First-principles data

Q: What does r2SCAN give for Sr₃Ga₂P₄ in C2/c?
A: The computed bandgap energy is 1.42 eV.

Task: estimate the PBEsol result for the (10-10) surface plane of Zr₂V₃Ru in P6₃/mmc (9.0 Å thick film).
Answer: E_surf 2.50 J m-2